| crystal | space group | case | method | remark | result |
|---|---|---|---|---|---|
| Ga2IBr | C2/m | -0.8% biaxial strain in the (001) plane | PET-MAD-S 1.6+D3(BJ) (machine-learned potential) | - | energy relative to the unstrained cell 0.691 meV/atom; mean in-plane stress, positive in tension -0.414 GPa |
| In6AlAs2Sb5 | Cm, No. 8 | - | r²SCAN | - | volume 32.3 Å³ per atom |
| AgP2BiSe6 | - | sheet | revTPSS | doubtful | ionization energy 5.76 eV |
| LaCoGe | P4/nmm, No. 129 | -1.5% biaxial strain in the (001) plane | rVV10 | - | mean in-plane stress, positive in tension -1.908 GPa |